We ran r²SCAN on the (100) surface of SrSnP (space group P4/nmm) (4.3 Å film) (remark: doubtful: it includes the strain energy of another functional's geometry) and found that its surface energy is 0.73 J/m².

We ran revPBE on a (010)-oriented Na2CdSnSe4 surface (space group C2/m) (8.0 Å film) and found that its ionization potential is 5.37 eV.

We ran r²SCAN on RbAuI3 (space group C2/m) and found that its mean distance from I to its nearest neighbour is 2.650 Å.

We ran LDA on Nb4CN4 (space group I4/m) (remark: doubtful: it includes the strain energy of another functional's geometry) and found that its energy of formation is -1.16 eV per atom.